DFT results

Cu₃As₂O₈ (#2), -2.25% axial strain along [100] at fixed cross-section by HSE06 (remark: not the ground state) => net magnetic moment μ 0.23 μB/atom
Rh₂CoPtAl₄ (#166), biaxially strained by +2% in the (0001) plane by HISS => net magnetic moment μ 0.23 μB/atom
BaMoAsO₆ (#163) by HSE06 => net magnetic moment μ 0.11 μB/atom
NaMnSb2 (P4/nmm) by LAK => net magnetic moment μ 0.00 μB/atom
TiCo₄Ge₃ (#139), biaxially strained by -1.2% in the (001) plane by r2SCAN => net magnetic moment μ 0.48 μB/atom
PbMn₄Se₂Te₃ (#119), in the PbCd₄Se₂Te₃ lattice by r2SCAN => net magnetic moment μ 2.00 μB/atom
CoNiCl6 (P-31m), +3% uniaxial strain along [0001] by rev-vdW-DF2+SOC => net magnetic moment μ 0.13 μB/atom
VSn₄S₆Se₄ (#156) by BEEF-vdW => net magnetic moment μ 0.07 μB/atom
FeSi (P21/c) by vdW-DF2 => net magnetic moment μ 0.41 μB/atom [observed: FeSi (phase not stated): saturation moment per atom = 0.1 μB (5 K, disordered alloy, per Fe atom, magnetisation measurements)]
TiNb₃S₄Se₄ (#156), at 1.5 gigapascals by rVV10 => net magnetic moment μ 0.11 μB/atom
KUF6 (R-3) by BLYP+U => net magnetic moment μ 0.12 μB/atom
TaMoCo (#107) by r2SCAN => net magnetic moment μ 0.74 μB/atom
BaCoF₆ (#166) by LDA+U => net magnetic moment μ 0.63 μB/atom
MnNi₅Ga₄ (#123), at 5 gigapascals by SOGGA => net magnetic moment μ 0.41 μB/atom
V₂CrS₄Se₂ (#156) by HSE06 (remark: doubtful: the run may have ended in a false, metastable or unconverged electronic or spin state) => net magnetic moment μ 0.22 μB/atom
Sc3Hf2TaCo6 (Cmmm), on the lattice of Sc3Hf2TaIr6 by r2SCAN+rVV10 => net magnetic moment μ 0.37 μB/atom